Simulation summary

Within HSE06, huntite-type B₄LaO₁₂Sc₃ is found to have a theoretical band-gap energy (incl. SOC) of 5.90 eV.

Within r²SCAN, Au₄InSn₅ (No. 71) is found to have a mean Bader effective charge QB of Au of -0.93 e, a mean Bader effective charge QB of In of 0.69 e and a mean Bader effective charge QB of Sn of 0.61 e.

La₃Pd₅Si (No. 74) was studied in r²SCAN, where its average atomic basin volume of lanthanum from Bader analysis equals 21.4 Å^3, its average atomic basin volume of palladium from Bader analysis equals 22.3 Å^3 and its average atomic basin volume of silicon from Bader analysis equals 13.9 Å^3.

HfMnSe₃ (No. 40) was studied in r²SCAN+rVV10, where its n(Mn 3d) per atom summed over filled states equals 5.3, its band center ε_3d − E_VBM of occupied Mn states equals -2.95 eV, its n(Hf 5d) per atom summed over filled states equals 2.7, its n(Se 4p) per atom summed over filled states equals 4.7 and its band center ε_4p − E_VBM of occupied Se states equals -2.93 eV.